Calculated properties

crystal  symmetry  system  functional  remark  result
Si(110) surface with each topmost Si atom bonded to one H atom  -  etch step (*Si)(*SiH)2SiH + H2O2(g) → (*Si)(*SiH)2Si(OH) + H2O(g) (H2O2 replacing H), supercell cross-section 1.25 nm²  r2SCAN+rVV10  its k-points omit Γ, so the gap may be too wide  position of the slab's highest filled level prior to reaction, with the vacuum level set to zero -5.31 eV; vacuum-aligned LUMO level of the starting slab -3.23 eV; position of the slab's highest occupied electronic level after the step and loss of any gaseous product (vacuum level set to zero) -5.38 eV; slab LUMO energy vs. vacuum after reaction, with any gas-phase product removed -3.31 eV
amorphous Ga-Zn oxide (Ga:Zn = 2:1)  -  Zn atom (bonded to 4 O; 3.46 Å from the defect) at interstitial H (charge -1; as H on metal; nearest metals Ga at 1.6 Å, Zn at 2.1 Å, Zn at 2.8 Å, Ga at 2.9 Å and Zn at 3.5 Å)  r²SCAN  not checked against measurements; a learned potential made the glass; usually not the lowest form at this charge; includes a lasting rearrangement of the glass; without the cell's charged background, about 0.2 eV higher per unit of positive charge; with the core hole its sign may differ  Zn 1s BE shift (initial state only) vs. mean Zn BE of the defect-free film 0.18 eV; change in the atom's initial-state Zn 1s binding energy on introducing the defect -0.28 eV
transition state of the gas-phase ligand metathesis of GeCl4 with SiF4 yielding GeCl3F and SiClF3  -  on the singlet potential energy surface  ωB97X-D3(BJ)  -  d(Si–Cl) of the forming bond 2.16 Å; Si–Cl Mayer bond order (forming bond) 0.85
bare Rh(111) substrate  -  ordered monolayer of the alkyne C10H18 (R-C≡CH → RCC* + ½ H2, R = octyl), 5.36 molecules/nm², 1 per cell  BEEF-vdW on rev-vdW-DF2 geometries  not checked against measurements  reaction energy per molecule relative to the uncoated surface and gas-phase molecules (negative = favorable) -1.97 eV; work function Φ of the uncoated substrate 5.36 eV
α-cristobalite SiO2(101) with 4.9 Q³ silanols/nm²  -  C atom (in C4H11N2Sb; bonded to 3 H and N; C-N 1.45 Å) of the adsorbed product of the step O-Sb(NMe2)2* + H → O-Sb(NMe2)(NMeCH2)* + H2 (earlier: Sb(NMe2)3 binds at O-H and loses NMe2 as HNMe2), at a coverage of 0.61/nm²  r2SCAN ΔSCF on r2SCAN+rVV10 geometries  not checked against measurements; the product may have lower forms  initial-state part of the C 1s shift (relative to C bonded to 3 H and N in gaseous Sb(NMe2)3) 1.34 eV
amorphous In-Ga-Zn oxide (In:Ga:Zn = 4:1:1)  -  In atom (with a share of the trapped electrons; neighbours O at 2.15, 2.20, 2.26, 2.37 and 2.51 Å; nearest metal Ga at 2.81 Å; 1.71 Å from the defect) at an O vacancy with one H 2.6 Å away (charge -1; as H on metal; the missing O was bonded to 3 In and 1 Zn; the metals nearest to the vacant site are Ga at 1.7 Å, In at 1.7 Å, In at 2.5 Å, In at 2.9 Å and Zn at 3.2 Å)  r²SCAN  not checked against measurements; a learned potential made the glass; metals trap two of the electrons, and in HSE06 such forms are almost never as stable as charge +1; without the cell's charged background, about 0.2 eV higher per unit of positive charge; with the core hole its sign may differ  In 1s BE shift (initial state only) vs. mean In BE of the defect-free film 0.18 eV; change in the atom's initial-state In 1s binding energy on introducing the defect 0.33 eV
am-Ga2O3  -  O atom (neighbours Ga at 1.86 Å (which has 4 O), Ga at 1.92 Å (3 O), Ga at 1.92 Å (5 O); 3.08 Å from the defect) at an O vacancy holding one H (charge -1; as H on metal; the missing O was bonded to 3 Ga; nearest metals Ga at 1.5 Å, Ga at 1.8 Å, Ga at 2.2 Å, Ga at 3.3 Å and Ga at 3.4 Å)  r2SCAN ΔSCF  not checked against measurements; a learned potential made the glass; metals trap two of the electrons; without the cell's charged background, about 0.2 eV higher per unit of positive charge  O 1s core-level shift (CLS) from the mean O binding energy in the pristine film -0.26 eV
dissociation of adsorbed Si2H6 into SiH3SiH2* and H* on the Ru/Si-terminated (110) surface of CsCl-type RuSi at a Cl precoverage of 7.2 nm⁻²  -  cell cross-section 0.97 nm^2  harmonic transition-state theory on r2SCAN+rVV10//rev-vdW-DF2  the same calculation in rev-vdW-DF2 missed its lab check on clean surfaces' barriers; the surface itself rearranges; an adsorbate has partly split; the layer rearranges into a higher form than its reference, and a lower one may exist  log10 k_b (s⁻¹ per site, unit coverages) at 300 °C 8.5
silicon vacancy (V_Si) in the vicinity of the Si(001)-Si2N2O interface  -  5.2 Å on the Si side of interface 1, site bonded to 4 Si atoms  TASK  one site in one model; a nearby site is lower; a lower state of another sort isn't counted; the same calculation in HSE06 missed its lab check  effective electron correlation energy, U_eff, of the defect in charge state +1 -0.03 eV; effective electron correlation energy, U_eff, of the defect in charge state 0 1.36 eV; effective electron correlation energy, U_eff, of the defect in charge state -1 0.12 eV
gaseous GeCl(NH2)2  -  name: diamidochlorogermanium  binary-encounter-Bethe (BEB) theory on G0W0 levels//ωB97X-D3(BJ)  not checked against measurements  electron-impact ionisation rate coefficient for Maxwellian electrons at kT = 2 eV 4.2e-16 m³/s; electron-impact ionisation rate coefficient for Maxwellian electrons at kT = 3 eV 3.2e-15 m³/s; electron-impact ionisation rate coefficient for Maxwellian electrons at kT = 5 eV 1.9e-14 m³/s; electron-impact ionisation rate coefficient for Maxwellian electrons at kT = 10 eV 9.4e-14 m³/s
aqueous cleavage of the Si-N bond of SiCl(OH)2-NHSiH3 (a cluster model of nitride with leftover Cl) by two HF  -  with 3 extra water molecules treated explicitly, 1 mol L⁻¹ preassembled etchant, via an associative pathway  PBE0-D3(BJ)/SMD//B3LYP-D4  this method missed its lab check  relative Gibbs energy of the post-reaction complex (25 °C, separated reactants as zero) -62.5 kJ/mol
interstitial Cl inside the layer in free-standing monolayer ZrNCl (β)  -  -  dielectric-dependent range-separated hybrid r2SCAN  a further charge may be stable; its charges may be different centres  charge state with the lowest formation energy at midgap E_F 1 e; q_max (stable charge states) 2 e; q_min (stable charge states) -1 e
tetragonal HfSiO4  I41/amd  Mn-on-Hf substitution, charge +1, spin 2, about Cs symmetry, nucleus: O with 1 Si at 1.65 Å, 1 Mn at 1.90 Å and 1 Hf at 2.38 Å, 1.9 Å from the atom with the most spin  HSE  the ground state is unsure  isotropic part of the ¹⁷O hyperfine tensor 1.61 MHz; axial component of the ¹⁷O hyperfine tensor, (A∥ − A_iso)/2 2.68 MHz; ¹⁷O C_Q -5.50 MHz; η_EFG 0.85; integrated spin magnetization in the atom's Voronoi volume 0.000 electrons; PAW-sphere s spin population of the atom -0.001 electrons
amorphous gallium zinc oxide with an atomic Ga:Zn ratio of 5:1  -  O atom (bonded to 3 Ga; 2.95 Å from the defect) at an O vacancy with one H 2.2 Å away (charge -1; as H on metal; the missing O was bonded to 2 Ga and 1 Zn; the metals nearest to the vacant site are Ga at 1.6 Å, Ga at 1.7 Å, Zn at 2.4 Å, Ga at 3.0 Å and Ga at 3.1 Å)  r²SCAN  such values missed their lab check; a learned potential made the glass; metals trap two of the electrons  ¹⁷O C_Q 4.45 MHz; quadrupolar asymmetry 0.70
a-In–Ga–Zn–O with cation ratio In:Ga:Zn = 2:1:1  -  Ga atom (neighbours O at 1.81, 1.84 and 1.92 Å; H at 1.57 Å; nearest metal Zn at 3.03 Å; 1.57 Å from the defect) at an O vacancy with one H 2.4 Å away (charge 0; as H on metal; the missing O was bonded to 1 In and 2 Ga; the metals nearest to the vacant site are In at 1.8 Å, In at 2.4 Å, Ga at 2.6 Å, Zn at 3.0 Å and Ga at 3.5 Å)  HSE06 on r2SCAN geometries  a learned potential made the glass; this form is never the stable one in HSE06  integrated s spin density within the atom's PAW sphere 0.002 electrons; atomic p spin population (PAW sphere) 0.005 electrons; on-site d spin population (PAW sphere) 0.002 electrons
GaF3(01-12) (5-fold-coordinated site)  -  reaction Ga(NH2)2* + F* → Ga vacancy + GaF(NH2)2(g) at a top Ga atom (originally bonded to 5 F), 2.01 nm^2 surface supercell  RPBE//r2SCAN+rVV10  not checked against measurements; a state may be metastable  desorption energy (E_des) of the etch product 3.04 eV
ZnInGaO4  R3m  Pb on In's site, ordered model, charge +1  PBEsol (partly with r2SCAN force constants) + T-matrix  not checked against measurements; the defect's scattering is probably a little low; a charged defect's resonance can depend on the cell's size; the real, disordered material conducts heat much less well  frequency of the lowest phonon-scattering resonance, sharp or broad, determined from scattering phase shifts 2.1 THz
orthorhombic RhSi  Pnma  vacancy-assisted vanadium migration, at a Rh lattice site with a paired Rh vacancy, cell axes ordered b < a < c, rich limits bounded by the pure elements or by spontaneously forming vacancies, no competing compounds included  r²SCAN  this method missed its lab check; an upper bound; diffusion in real samples may be far faster  E_a for diffusion, equilibrium c_v, Rh-rich 5.72 eV; E_a for diffusion, equilibrium c_v, Si-rich 4.03 eV
a-Si2N2O with NH2, OH and NH surface densities of 1.7, 3.4 and 3.4 nm⁻²  -  band of the Si-O stretch of OH bonded to Si (the higher in wavenumber of 2 such; 3 modes per cell), supercell cross-section 1.2 nm²  rev-vdW-DF2  one small patch, and a learned potential made the glass  d_avg of the bonds involved in the stretching mode 1.640 Å
InGaAs2  -  struck Ga lattice atom, single 11.9 eV PKA trajectory in CuAu-ordered zinc blende, 144-atom cell, T = 0 K, struck atom bonded to 4 As, kick [0.33 -1 -0.5] at 25° from the nearest bond, line passing 1.0 Å from the As atom 2.3 Å ahead  r²SCAN  not checked against measurements  total formation energy of the relaxed residual defects 3.52 eV
defect complex of an oxygen vacancy and an added fluorine atom near the a-Al2O3/a-SiO2 heterointerface  -  0.6 angstroms inside the Al2O3 (amorphous) from interface 1  HSE  one site in one model; a lower structure may be missing; includes a wider rearrangement of the stack; an unsure charge correction; not checked against measurements  F dissociation energy to interstitial F 4.7 Å into a-SiO2, E_F at the VBM of a-Al2O3 4.74 eV
acetylacetone (enol) adsorbed on GaN(0001), with three F for every four top Ga atoms  -  molecular adsorption, coverage 0.95 nm⁻²  r2SCAN+rVV10  the slab has an unscreened polarization field; a bond of the surface opens  E_def(surface) 2.20 eV; E_def(adsorbate) 1.18 eV; interaction term of the adsorption energy, with adsorbate and surface in their deformed geometries -6.27 eV; adsorption energy contribution from nonlocal vdW correlation -0.47 eV
Ni(dmap)2 adsorbed on Al/Ni-terminated NiAl(110) precovered with 21.9 Ni per nm²  -  1.64 nm² cell, dmap: 1-dimethylamino-2-propoxide  r2SCAN+rVV10//rev-vdW-DF2  the same calculation in rev-vdW-DF2 missed its lab check on clean surfaces; may include the slab's own magnetism; it binds differently on the clean surface  adsorption energy relative to that on the clean surface (positive = destabilized) -1.16 eV
a-In–Ga–Zn–O with cation ratio In:Ga:Zn = 3:1:1  -  Ga atom (bonded to 4 O; 3.54 Å from the defect) at an O vacancy (charge +2; the missing O was bonded to 3 In; nearest metals In at 2.2 Å, In at 2.5 Å, In at 3.1 Å, Ga at 3.5 Å and In at 3.5 Å)  LAK on r2SCAN geometries  such values missed their lab check; a learned potential made the glass  C_Q (e²qQ/h) of ⁷¹Ga -23.1 MHz